| Crystal | Space group | System | Method | Remark | Result | lab value |
|---|---|---|---|---|---|---|
| NbAs2 | C2/m | Co substituting for As (8-fold site), 1 in 24 | DFT-HSE06 | - | calculated HOMO-LUMO energy gap ΔE_HL 0.034 eV | - |
| CuO | P42/mmc | - | HSEsol | - | mean density of states in a window of roughly ±0.4 eV centred on E_F 0.376 states/eV per atom | - |
| Cd2ZnS2Te | P3m1 | (11-20) surface, 10.4 Å film | DFT-HSE06 | - | calculated band gap 1.87 eV | - |
| In3Ga3AsP5 | Pm | - | DFT-HSE06 | - | average distance d_avg from P to the 4 nearest atoms 2.470 Å; average distance d_avg from As to the 4 nearest atoms 2.543 Å | - |
| (111) USn3 surface | Pm-3m | 5.2 Å thick film | DFT-PBEsol | not the ground state | calculated band gap 0.00 eV | bulk USn3 (Pm-3m): band gap = 0 eV (a metal, no gap) |
| MnPtSe4 | P2/m | - | r2SCAN+rVV10 | - | volume per atom 21.2 Å³ per atom | - |
| (010) SrZrO3 surface | C2/c | 10.0 Å thick film | optB86b-vdW | - | electron affinity 2.05 eV | - |
| (11-20) YAlCO surface | R-3m | 3.4 Å thick film | DFT (LDA) | doubtful: it includes the strain energy of another functional's geometry | surface energy 1.67 J/m2 | - |